Calculated properties

A surface O atom (bonded to H and Si, and to Hf of the adsorbate; level with the adsorbate-free surface's top heavy atom) beside the adsorbed product of the step O-HfCl3* + O → O-HfOCl2* + Cl (earlier: HfCl4 binds at O-H and loses Cl as HCl) on α-cristobalite SiO2(101) with 4.9 single silanols per nm² (coverage 0.61 per nm²) was studied in r2SCAN+rVV10 (remark: the product may have lower forms), where its bond length d(O-H) equals 0.97 Å, its bond length d(O-Si) equals 1.68 Å and its O(surface)-Hf(adsorbate) bond distance equals 2.29 Å.
Within r2SCAN+rVV10, a surface O atom (bonded to H and Hf, and to Mg of the adsorbate; 1.2 Å below the adsorbate-free surface's top heavy atom; one of 2 alike) beside intact adsorbed MgCp2 on amorphous HfO2 with 6.7 OH per nm² (coverage 0.84 per nm²) (remark: one small patch, and a learned potential made the glass; partly dissociated, with a bond stretched by over 18%) is found to have a bond length d(O-H) of 0.98 Å, a bond length d(O-Hf) of 2.03 Å and an O(surface)-Mg(adsorbate) bond distance of 2.03 Å.